Calculated properties

Crystal  Space group  Case  Functional  Remark  Result
InGaZnO$_4$ (amorphous, low density, 5.24 g/cm³)  -  O atom (bonded to 2 Ga and 1 Zn; 2.91 Å from the defect) at an O vacancy with one H 2.5 Å away (charge -1; as H on metal; the missing O was bonded to 2 In and 2 Zn; the metals nearest to the vacant site are In at 1.7 Å, Zn at 1.8 Å, In at 2.1 Å, Zn at 2.3 Å and Ga at 3.4 Å)  HSE06 on r2SCAN geometries  such values missed their lab check; a learned potential made the glass; it may ionize in a larger cell; metals trap two of the electrons, and in HSE06 such forms are almost never as stable as charge +1; the sign means little, as η is near 1  electric quadrupole coupling constant C_Q of the O-17 nucleus 4.95 MHz
gaseous InMe2(SMe)  -  name: (methanethiolato)dimethylindium  G0W0@ωB97X-D3(BJ)//ωB97X-D3(BJ)  -  IE of occupied level 1, numbered from the top with degenerate levels merged 8.7 eV
clean Al(111)  -  surface Al atom (bonded to 6 Al, and to 2 O of the adsorbate; 0.2 Å above the adsorbate-free surface's top heavy atom) beside reacted RuO4 (split into O3Ru (on Al) and O (on Al)), areal coverage of 0.91 per square nanometer  r2SCAN on r2SCAN+rVV10 geometries  other products may be lower  Bader charge on Al in the ground state 1.36 e; Bader charge on core-ionised Al, counting the hole's positive charge 0.41 e
4H-SiC(000-1), with one H on each top C atom, after replacing 6.1 H per nm² by Cl  -  0.98 nm² cell  r2SCAN+rVV10  on the hexagonally stacked one of this polytype's two terraces; this method missed its lab check on level shifts  valence band edge of the top half of the slab, referenced to the vacuum level -6.03 eV; LUMO energy of the top half of the slab with respect to the vacuum level -3.25 eV
O vacancy plus H close to the interface between orthorhombic-phase HfO$_2$(100) and amorphous SiO$_2$  -  at a depth of 0.7 Å in orthorhombic HfO$_2$, measured from interface 1  HISS  one site in one model; shallow levels aren't counted; the passivant doesn't stay bonded at the defect; the defect moves or rebonds away from this site; its depth differs with its charge  thermodynamically stable charge state at E$_F$ = E$_{VBM}$ of orthorhombic HfO$_2$ 3 e; thermodynamically stable charge state at E$_F$ = E$_{CBM}$ of orthorhombic HfO$_2$ -1 e
the reaction CH3CH(CH3)OH* → CH3CH(CH3)O* + H* on Rh(111) precovered with 1.3 hfac per nm²  -  1.57 nm² cell, hfac: hexafluoroacetylacetonate  r2SCAN+rVV10//rev-vdW-DF2  the same calculation in rev-vdW-DF2 missed its lab check on clean surfaces' barriers; the barrier may be too high, as the path starts above the reactants' lowest state; any barrier to entering the layer is left out; the slab's lower magnetic state isn't used  E$_{TS}$ − E(gas-phase reactant) -0.35 eV
amorphous In-Ga-Zn oxide (In:Ga:Zn = 1:4:1)  -  In atom (bonded to 5 O; to 6 O without the defect; 2.38 Å from the defect) at an O vacancy holding two H (charge +2; as one H on metal and a hydroxyl; the missing O was bonded to 1 In, 1 Ga and 2 Zn; nearest metals Zn at 1.9 Å, Zn at 2.0 Å, Ga at 2.2 Å, In at 2.4 Å and Ga at 3.5 Å)  DFT-r2SCAN  not checked against measurements; a learned potential made the glass; the structure isn't a minimum in HSE06; without the cell's charged background, about 0.2 eV higher per unit of positive charge; with the core hole its sign may differ  In 1s BE shift (initial state only) vs. mean In BE of the defect-free film 0.28 eV; initial-state indium 1s core-electron binding energy minus that of the same atom without the defect 0.14 eV
clean (100) surface of TiN  -  Br atom (bonded to Si, and to Ti of the surface; one of 4 alike) of intact adsorbed SiBr4, areal coverage of 0.86 per square nanometer  r2SCAN ΔSCF on r2SCAN+rVV10 geometries  not checked against measurements; partly dissociated, with a bond stretched by over 18%; at best metastable, as a reacted form is lower  ΔBE(Br 3d5/2) vs. Br bonded to Si in SiBr$_4$(g) (adsorbate-free surface work function Φ added) -5.16 eV; Br 3d5/2 BE shift, initial-state part (adsorbate-free surface WF added, reference: Br bonded to Si in gas-phase SiBr$_4$) -2.60 eV; electronic relaxation part of the work-function-corrected bromine 3d5/2 XPS shift vs. Br attached to Si in SiBr$_4$ vapour (Φ of the adsorbate-free surface added) -2.56 eV
CF$_2$C(O)CHC(CF)O* → CC(O)CHC(CF$_2$)O* + F* step on a θ-CuAl$_2$(101) slab with mixed Al/Cu termination  -  -  rev-vdW-DF2  this method missed its lab check  E$_a$ from the adsorbed reactant 0.18 eV
gaseous ZnS  -  name: zinc monosulfide  binary-encounter-Bethe (BEB) theory on G0W0 levels//ωB97X-D3(BJ)  not checked against measurements  ionization rate constant K$_{iz}$ for Maxwellian electrons at T$_e$ = 2 eV 7.8e-16 m³/s; ionization rate constant K$_{iz}$ for Maxwellian electrons at T$_e$ = 3 eV 4.5e-15 m³/s; ionization rate constant K$_{iz}$ for Maxwellian electrons at T$_e$ = 5 eV 2.1e-14 m³/s; ionization rate constant K$_{iz}$ for Maxwellian electrons at T$_e$ = 10 eV 8.1e-14 m³/s
clean (10$\bar{1}$0) surface of GaN  -  O atom (in HO2; bonded to H and O, and to Ga of the surface; donating an H bond to N) of reacted H2O2 (split into HO2 (on Ga) and H (on N)), areal coverage of 1.01 per square nanometer  r2SCAN ΔSCF on r2SCAN+rVV10 geometries  its lab check passed, but had no case like this; other products may be lower; less sure, as electrons probably drifted into a level that the hole pulls down  O 1s BE (vs. E$_{vac}$ of the adsorbate-free surface, one-point calibration to experiment) 538.65 eV
Ta$_5$N$_6$  P6$_3$/mcm, #193  $\mathrm{Na_{Ta}}$, lowest-energy inequivalent site  DFT-r2SCAN  -  Na Bader charge 0.82 e; Na magnetic moment 0 Bohr magnetons; relaxation volume 0.8 Å³; minimum Na-N distance 2.21 Å; minimum Na-Ta distance 2.85 Å
monoclinic gallium oxide  -  ($\mathrm{Al_{Ga}}$–$\mathrm{Li_{Ga}}$) defect complex, charge state -2, at the Ga site coordinated by 6 O at 1.94–2.07 Å  DFT-r2SCAN  such values missed their lab check  initial-state O 1s BE shift vs. pristine bulk (one atom, 3.2 Å from defect center) -0.82 eV; O 1s binding energy shift from the defect-free crystal in the initial-state approximation, for one atom 3.4 Å from the defect centre (lower value of 2 site types at this distance) -1.65 eV; O 1s BE(defective) − BE(pristine), initial state only, single atom, higher-valued of 2 kinds of site at 3.4 Å from the defect centre -0.73 eV; initial-state O 1s BE shift vs. pristine bulk (one atom, 3.5 Å from defect center) -1.39 eV
molybdenum monocarbide  P$\bar{6}$m2, #187  Ga diffusing by the vacancy mechanism, substitutional on the Mo site, paired with V_Mo  PBEsol on r2SCAN geometries  the same calculation in r2SCAN missed its lab check  extrinsic diffusion activation energy (fixed vacancy concentration) 2.42 eV
bilayer of H-WSeTe (Se-W-Te from the bottom) on H-WSeTe (Te-W-Se from the bottom) sliding from AbA BaB to AbA CbC stacking  -  stacking written from the bottom layer up, anion sites capitalized  rev-vdW-DF2  not checked against measurements; sensitive to the choice of valence shells  layer-layer binding energy in the AbA BaB registry 22.63 meV/Å²; sliding barrier E$_b$ from the AbA BaB state 23.96 meV per unit cell; area-normalised barrier to interlayer sliding from AbA BaB stacking 2.374 meV/Å²; lateral sliding barrier from the AbA CbC-stacked structure 9.46 meV per unit cell; peak shear stress τ$_{peak}$ for interlayer slip from AbA BaB stacking 513 MPa
non-crystalline In–Ga–Zn oxide with [In]:[Ga]:[Zn] = 1:1:4  -  Zn atom (bonded to 4 O; to 5 O without the defect; 2.33 Å from the defect) at interstitial H (charge +1; as a hydroxyl; nearest metals Zn at 2.3 Å, Ga at 2.4 Å, Zn at 2.5 Å, Ga at 2.6 Å and Zn at 3.1 Å)  LAK on r2SCAN geometries  such values missed their lab check; a learned potential made the glass; includes a lasting rearrangement of the glass; the sign means little, as η is near 1  ⁶⁷Zn quadrupole coupling constant (C_Q) -10.0 MHz